Calculated properties

crystal  symmetry  system  method  result
Hg2GeSiP4  I-4  -  r2SCAN  theoretical density 5.97 g cm⁻³; E_compound − E_competing phases 4 meV/atom; cohesive energy per atom 2.94 eV atom⁻¹
cubic YCu3Cr4O12  Im-3  temperature: 900  r²SCAN+U  Γ_4ph/Γ_total of heat-carrying phonons at 900 K (r2SCAN+U, BTE) 15.4 %